Simulation summary

r²SCAN predicts that TiNb3O8 [Immm] (at 4 GPa) has a lattice parameter a of 5.911 Å, a b of 6.691 Å, a lattice parameter c of 6.842 Å, a mass per unit volume of 5.579 g cm⁻³, an avg. NN distance r_NN of 1.967 Å and a d_min(Nb–first shell) of 1.985 Å.
GGA-PBEsol predicts that bct C [No. 139] has a mass per unit volume of 3.364 g cm⁻³, an avg. NN distance r_NN of 1.516 Å, a lattice parameter a of 4.356 Å, a lattice parameter c of 2.499 Å and an average C-site bond length (4 nearest neighbors) of 1.544 Å. When C (phase not stated) is measured, the density is 2.26 g/cm³ (293 K).
PBE+U predicts that Cd2Mn2Nb2O9 [P-3c1] has a lattice parameter a of 5.543 Å and a lattice parameter c of 14.54 Å.
LDA gives tetragonal IrSr2O4 [No. 139] (in the Sr2HfO4 lattice) a magnetic moment per atom of 0.00 Bohr magnetons per atom. As measured, unstrained IrSr2O4 (K2NiF4 type) has a saturation moment per atom of 0.02 μB (in a saturating field, weak ferromagnetism of canted antiferromagnet, isothermal magnetisation).
GGA-PBE gives rhombohedral Si2CGe [No. 160] (biaxial ε_∥ = +0.5%, (0001) plane) (remark: doubtful) a strain energy per atom of 0.224 meV/atom.
PBE+U gives orthorhombic Al2Mn2Bi2O9 [No. 55] a volume of 13.6 Å³ per atom.
MEAM (force field) gives rocksalt TiN (biaxial ε_∥ = +3%, (001) plane) (remark: without LO-TO splitting) a highest phonon wavenumber at q = 0 (without LO–TO splitting) of 606 1/cm.
r2SCAN+rVV10 gives MnP-type PtGe ([010] axis strained uniaxially by -2%) an electronic density of states near the Fermi level (within about 0.2 eV) of 0.233 states/eV per atom.